DFT results

HSE06 hybrid DFT gives Cu2CdSnSe3S (Cm) a theoretical band gap of 0.74 eV.

r2SCAN meta-GGA predicts that Sn3Se3S (P2_1/m) has a volume of 30.5 Å³/atom.

r2SCAN meta-GGA predicts that hexagonal FeGe has a shear modulus of 65 GPa and a Young's modulus of 165 GPa.

r2SCAN meta-GGA predicts that a (021) slab of Cu2TcI6 (P2_1/c) has a surface energy of 0.04 J/m2.